At the HSE06 level, Lu on Hf's site next to Ti on Hf's site in monoclinic HfO2 (P21/c) (charge 0, spin 1/2, about C1 symmetry, nucleus: Hf with 7 O at 2.04 to 2.23 Å, 2.23 Å from the atom with the most spin) shows a net spin on the atom (in its Voronoi cell) of -0.010 electrons, a net p spin on the atom (in its PAW sphere) of -0.001 electrons and a net d spin on the atom (in its PAW sphere) of -0.010 electrons.
At the PBEsol on HSE06 geometries level, a carbon-on-silicon antisite defect paired with a carbon-on-silicon antisite defect (C_Si–C_Si) in 3C-SiC (3C polytype, charge +1, spin 1/2, about Cs symmetry, nucleus: Si with 4 C at 1.87 to 1.90 Å, 1.9 Å from the atom with the most spin, mean of 2 alike) shows a net spin on the atom (in its Voronoi cell) of 0.012 electrons.